GdCOB (Cm, monoclinic) by DFT-PBE => Gd spin moment 6.78 μ_B